First-principles data

Formula; Method; Segregation energy relative to the bulk [eV]; Electron SBH shift [eV]
Sb_Si at the a-Ti₀.₅₀Si₀.₅₀/Si contact (sample 10, plane 1, site 2, neighbours: 2 Ti, 2 Si); HSE06 (VASP, unrelaxed); -1.66; -0.340
B for Si in plane 3 (site 2, with 4 Si as neighbours) at a contact of amorphous Ti0.50Si0.50 on Si, sample 10; HSE06 with spin–orbit coupling; -0.6; 0.690
Al for Si in plane 5 (site 2, with 4 Si as neighbours) at a contact of amorphous Ti0.50Si0.50 on Si, sample 1; HSE06 with spin–orbit coupling; -0.79; 0.869
Al for Ge in plane 4 (site 3, with 1 Ge and 3 Si as neighbours) at a contact of amorphous Ti0.50(Si,Ge)0.50 on Si0.5Ge0.5, sample 4; HSE06 (our DFT code, unrelaxed); -0.39; 0.696
B-doped a-Ti₀.₆₂(Si,Ge)0.38/Si₀.₅Ge₀.₅ contact (sample 1, dopant on Ge site 3 in plane 3, with 2 Ge and 2 Si neighbors); HSE06 with spin–orbit coupling; -0.42; 0.467
amorphous Ti₀.₅₀Si₀.₅₀ contact on Si (sample 1) with S in place of the Si atom at site 1 in the film (adjacent to 4 Ti and 1 Si); r²SCAN (VASP, unrelaxed, k points: 2); -2.22; -0.035
P for Si in plane 4 (site 7, with 4 Si as neighbours) at a contact of amorphous Ti0.50Si0.50 on Si, wide sample 5; r²SCAN (VASP, unrelaxed, k points: 3); -0.39; -0.489
As for Ge in plane 4 (site 3, with 2 Ge and 2 Si as neighbours) at a contact of amorphous Ti0.50(Si,Ge)0.50 on Si0.5Ge0.5, sample 22; HSE06 with spin–orbit coupling; -0.43; -0.647